Simulation summary

According to HSE06, cubic CdIr2Se4 [Fd-3m] has a calculated E_g (direct) of 1.75 eV.
At the HSE06 level, Sr2Mg2CrH8 [R-3m] shows a calculated E_g (direct) of 0.97 eV and a calculated E_g^SOC of 0.90 eV.
At the HSE06+D3 level, orthorhombic RbInBr2 [Pnma] shows a calculated E_g (direct) of 1.50 eV, a calculated E_g^SOC of 1.48 eV, a crystallographic density D_x of 4.17 g cm⁻³ and a formation energy ΔE_cp relative to the most competing phases of 40 meV per atom.
According to HSE06, Ba11Cd6Sb12 [C2/m] has a calculated E_g (direct) of 0.68 eV.
At the HSE06 level, monoclinic GaPON2 [P2_1] shows a calculated E_g (direct) of 5.91 eV.
According to HSE06, La2Ti4O11 [P63/m] has a calculated E_g (direct) of 3.58 eV and a calculated E_g^SOC of 3.42 eV.
At the HSE06 level, Hg2Ge2AsP3 [C2] shows a calculated E_g (direct) of 0.49 eV.
At the r²SCAN+U level, orthorhombic Cu2NiTiO4 [Pbcm] shows a calculated E_g (direct) of 1.54 eV.
According to r²SCAN, trigonal AlSnSbO6 [P312] has a calculated E_g (direct) of 2.49 eV.
At the HSE06 level, orthorhombic TlCuCdTe2 [Pnma] shows a calculated E_g (direct) of 1.25 eV and a calculated E_g^SOC of 1.07 eV.
At the r²SCAN level, monoclinic Ag4CdP12 [P2_1/c] shows a calculated E_g (direct) of 0.94 eV.
According to HSE06, monoclinic TlPuO4 [P2_1/c] has a calculated E_g (direct) of 2.72 eV and a calculated E_g^SOC of 2.08 eV.
According to r²SCAN, trigonal Bi2O2Te (bismuth oxytelluride) [P-3m1] has a calculated E_g (direct) of 1.45 eV.
At the HSEsol level, hexagonal LaMg3Sb3 [P6_3/mmc] shows a calculated E_g (direct) of 1.61 eV, a calculated E_g^SOC of 0.65 eV, a crystallographic density D_x of 4.51 g cm⁻³ and a formation energy ΔE_cp relative to the most competing phases of 19 meV per atom.
According to HSE06, tetragonal ordered BiOI0.2Cl0.8 [P4/ncc] has a calculated E_g (direct) of 3.48 eV.
According to r²SCAN+U, monoclinic Bi2NiMnO6 (bismuth nickel manganese oxide) [P2_1/c] has a calculated E_g (direct) of 1.20 eV.
At the HSE06 level, tetragonal ReF4 (rhenium(IV) fluoride) [I4/mmm] shows a calculated E_g (direct) of 3.03 eV and a calculated E_g^SOC of 2.97 eV.
According to HSE06, InGaAsP [I212121] has a calculated E_g (direct) of 1.31 eV, a crystallographic density D_x of 4.99 g cm⁻³ and a formation energy ΔE_cp relative to the most competing phases of 38 meV per atom.
At the HSE06 level, monoclinic SiTe2O8 [P2_1] shows a calculated E_g (direct) of 3.26 eV.
According to HSE06, tetragonal TlInAl2As4 [I-4] has a calculated E_g (direct) of 1.15 eV.
At the HSE06 level, rhombohedral TlGa13Te20 [R3] shows a calculated E_g (direct) of 1.28 eV.
According to HSE06, orthorhombic HfB2O5 [Pmn2_1] has a calculated E_g (direct) of 6.06 eV and a calculated E_g^SOC of 5.91 eV.
At the HSE06 level, monoclinic ordered Cs2Hg1.5Cd1.5Te3S [C2] shows a calculated E_g (direct) of 2.13 eV and a calculated E_g^SOC of 1.90 eV.
According to HSE06, NaAgSb2 [C2221] has a calculated E_g (direct) of 1.00 eV, a crystallographic density D_x of 5.55 g cm⁻³ and a formation energy ΔE_cp relative to the most competing phases of -16 meV per atom.